Simulation summary

DFT-PBEsol gives ordered In0.5Al0.5P (#156) (in the unit cell of GaAlP2) an average nearest-neighbour interatomic distance of 2.322 angstrom and an avg. NN distance at the In site (4 neighbors) of 2.423 angstrom. DFT-PBEsol predicts that InAlN2 (R-3m) (on the lattice of ScAlN2) has an average nearest-neighbour interatomic distance of 2.094 angstrom and an avg. NN distance at the In site (6 neighbors) of 2.232 angstrom. PBE+D3(BJ) predicts that brucite MgH2O2 (P-3m1) (+1% uniaxial strain along [11-20], other dimensions held) has an average nearest-neighbour interatomic distance of 1.192 angstrom. DFT-PBEsol gives LiAg (P-6m2) (on the lattice of LiPt) an average nearest-neighbour interatomic distance of 2.628 angstrom and an avg. NN distance at the Ag site (12 neighbors) of 2.673 angstrom.